DFT results

1. H-terminated Ge(110) (one H per surface Ge atom), etch step (*Ge)(*GeH)2GeH + CF2(g) → (*Ge)(*GeH)GeH-CF2-*GeH (CF2 inserting into the Ge-Ge chain bond), 1.36 nm² cell: r2SCAN+rVV10 Ge-C distance at the transition state (a bond that the reaction forms, shorter of two) 2.02 Å, Ge-C distance at the transition state (a bond that the reaction forms, longer of two) 2.58 Å, Ge-Ge distance at the transition state (a bond that the reaction breaks) 2.79 Å, lower bound on the transition state's imaginary frequency 251 cm-1